r2SCAN meta-GGA run on Cl substituting for Co at the coincidence interface of Si-terminated CoSi2(111) with Ta-terminated WC-type TaN(0001), most stable site, one solute atom per 0.86 nm², matched at 7:12 surface cells, rotated by 10.9°, TaN strained by -2.2% and -2.2% (remark: an idealized interface, with no sites tried inside the TaN) finished: shortest Cl-Ta distance from the solute = 2.40 Å, shortest Cl-Si distance from the solute = 2.77 Å, shortest Cl-Co distance from the solute = 3.30 Å, Bader charge of the Cl solute = -0.79 e, Hirshfeld magnetic moment of the Cl solute = 0.00 μB, Voronoi volume of the Cl solute = 17.5 Å³
r2SCAN ΔSCF on r2SCAN+rVV10 geometries run on clean W(110) surface, C atom (bonded to 3 H and N; one of 6 alike) of intact adsorbed HfCp(NMe2)3, coverage 0.88 per nm² (remark: its lab check passed, but had no case like this) finished: core-level C 1s binding energy (from the Fermi level, calibrated to one measured line) = 285.57 eV
PBEsol on HSE06 geometries run on GaN (gallium mononitride), fluorine–fluorine complex (F(i)–F(i)), charge -1, spin 1/2, about Cs symmetry, nucleus: Ga with 4 N at 1.96 to 1.97 Å, 2.46 Å from the atom with the most spin finished: quadrupole coupling eQVzz/h of ⁶⁹Ga = 4.46 MHz, net spin on the atom (in its Voronoi cell) = 0.006 electrons
r2SCAN with semicore states run on a-InGaZnO (In:Ga:Zn = 2:2:1), O atom (bonded to 3 In and 1 Zn at 1.99 to 2.17 Å), defect-free, quenched sample 6 (remark: such values missed their lab check; a learned potential made the glass) finished: quadrupole coupling C_Q of ¹⁷O = 1.95 MHz
r2SCAN+rVV10 run on Ba-doped polar orthorhombic ZrO2 (Pca2₁) with Ba on 3.12% of cation sites and charge-compensating vacancies on 1.56% of O sites, (111) film at +3% biaxial strain, one quasi-random Zr31BaO63 cell finished: mean Born effective charge of Ba = 2.83 e, mean Born effective charge of Zr = 5.35 e, mean Born effective charge of O = -2.68 e
r2SCAN+rVV10 run on magnesium- and zirconium-codoped wurtzite GaN, with 8.33% and 8.33% of cation sites occupied, respectively, (0001) film at 0% biaxial strain, one quasi-random Ga40Mg4Zr4N48 cell finished: volume per cation site = 23.49 Å³, c/a ratio = 1.606, mean internal parameter u = 0.3808, mean in-plane stress (positive if tensile) = 0.0 GPa
ωB97M-V//r2SCAN+rVV10 run on Ga(NMe2)3 adsorbed on amorphous InGaZnO4 with 6.9 OH per nm², coverage 0.86 per nm², intact (remark: not checked against measurements; one small patch, and a learned potential made the glass; counts from the monomer, though the vapour can be largely dimers; the surface is metastable, as it has a lower form; a bond of the surface opens) finished: adsorption energy (negative if bound) = -2.86 eV
B2GP-PLYP-D3(BJ)//ωB97X-D3(BJ) run on gas-phase dissociative ionization e⁻ + Si(NH2)(OMe)2 → Si(OMe)2 + NH2⁺ + 2 e⁻ (remark: not checked against measurements) finished: thermochemical threshold energy at 0 K = 13.52 eV